Crystal & Space group & System & Functional & Remark & Result \\
\hline
Ag3Cd2O6P & C2/m & - & MACE-MPA-0 (machine-learned potential) & - & wavenumber of the lowest-lying optical phonon at the Brillouin zone centre (negative if imaginary) 37.07 cm⁻¹ \\
Co4PtW & F-43m & - & HSE06 & doubtful: the run may have ended in a false, metastable or unconverged electronic or spin state & wavenumber of the lowest-lying optical phonon at the Brillouin zone centre (negative if imaginary) -184.7 cm⁻¹ \\
CoFeNi3 & Cmcm & - & EAM (force field) & - & wavenumber of the lowest-lying optical phonon at the Brillouin zone centre (negative if imaginary) 127.3 cm⁻¹ \\
Pb3Se5Sn3Te & P4mm & - & PET-OMAD-S (machine-learned potential) & - & wavenumber of the lowest-lying optical phonon at the Brillouin zone centre (negative if imaginary) -44.24 cm⁻¹ \\
NaInO2 & R-3m & - & PBEsol & - & wavenumber of the lowest-lying optical phonon at the Brillouin zone centre (negative if imaginary) 146.6 cm⁻¹; ⟨ε∞⟩ 3.916; directionally averaged long-wavelength refractive index 1.979; double refraction (ne − no) -0.234 \\
AsBeNa & P63/mmc & (10-10) biaxial strain, ε = -2% & r2SCAN & - & wavenumber of the lowest-lying optical phonon at the Brillouin zone centre (negative if imaginary) 71.97 cm⁻¹; ⟨ε∞⟩ 7.137; directionally averaged long-wavelength refractive index 2.671 \\
Ti3TaTl2C2 & P3m1 & - & HSE06 & - & wavenumber of the lowest-lying optical phonon at the Brillouin zone centre (negative if imaginary) 46.39 cm⁻¹ \\
As2NiSrTa & I-4m2 & - & MACE-MPA-0 (machine-learned potential) & - & wavenumber of the lowest-lying optical phonon at the Brillouin zone centre (negative if imaginary) 68.50 cm⁻¹ \\
TaRuCoAl & Pmmm & - & PBEsol & - & wavenumber of the lowest-lying optical phonon at the Brillouin zone centre (negative if imaginary) 144.9 cm⁻¹ \\
Ti2Au2C & R-3m & - & HSE06 & - & wavenumber of the lowest-lying optical phonon at the Brillouin zone centre (negative if imaginary) 51.56 cm⁻¹ \\
Mo3Ni2Ru3 & P4mm & - & PBEsol & - & wavenumber of the lowest-lying optical phonon at the Brillouin zone centre (negative if imaginary) 128.2 cm⁻¹ \\
As3MoPRe & Cm & - & PET-OMat-S (machine-learned potential) & - & wavenumber of the lowest-lying optical phonon at the Brillouin zone centre (negative if imaginary) 106.0 cm⁻¹ \\
AgInSc2Se4 & P2/m & - & PET-MAD-S 1.6 (machine-learned potential) & - & wavenumber of the lowest-lying optical phonon at the Brillouin zone centre (negative if imaginary) -35.43 cm⁻¹ \\
Al6AsBi2Ti15 & Fmmm & - & PBEsol & - & wavenumber of the lowest-lying optical phonon at the Brillouin zone centre (negative if imaginary) 62.55 cm⁻¹ \\
Au6MgPd & I4/mmm & - & PET-OMat-S (machine-learned potential) & - & wavenumber of the lowest-lying optical phonon at the Brillouin zone centre (negative if imaginary) 49.24 cm⁻¹ \\
Se2TaZr & P63/mmc & - & SevenNet-l3i5 (machine-learned potential) & - & wavenumber of the lowest-lying optical phonon at the Brillouin zone centre (negative if imaginary) 14.01 cm⁻¹ \\
Al6CoLa & P4/mmm & - & PET-OMat-S (machine-learned potential) & - & wavenumber of the lowest-lying optical phonon at the Brillouin zone centre (negative if imaginary) 71.21 cm⁻¹ \\
Cu5PdSn2 & Pmm2 & - & SevenNet-l3i5 (machine-learned potential) & - & wavenumber of the lowest-lying optical phonon at the Brillouin zone centre (negative if imaginary) 71.13 cm⁻¹ \\
CsP2TlZn2 & P-3m1 & - & PBEsol & - & wavenumber of the lowest-lying optical phonon at the Brillouin zone centre (negative if imaginary) 35.77 cm⁻¹ \\
Ag3La4Ru & Pmm2 & - & SevenNet-l3i5 (machine-learned potential) & - & wavenumber of the lowest-lying optical phonon at the Brillouin zone centre (negative if imaginary) 24.38 cm⁻¹ \\
Al3PdY3Zn2 & P-62m & - & SevenNet-l3i5 (machine-learned potential) & - & wavenumber of the lowest-lying optical phonon at the Brillouin zone centre (negative if imaginary) 81.85 cm⁻¹ \\
Gd3Te2F4 & I4/mmm & - & PBEsol & - & wavenumber of the lowest-lying optical phonon at the Brillouin zone centre (negative if imaginary) 35.39 cm⁻¹ \\
Ag6Co5Cu & Cmmm & - & SevenNet-0 (machine-learned potential) & - & wavenumber of the lowest-lying optical phonon at the Brillouin zone centre (negative if imaginary) 36.10 cm⁻¹ \\
HfMoNb & P3m1 & - & PBEsol & - & wavenumber of the lowest-lying optical phonon at the Brillouin zone centre (negative if imaginary) 121.8 cm⁻¹ \\